Calculated properties

cubic strontium scandate (SrSc2O4) [Fd-3m, cubic]
functional: r²SCANh
calculated widest gap near the Fermi level: 5.014 eV
calculated gap between filled and empty levels: 5.014 eV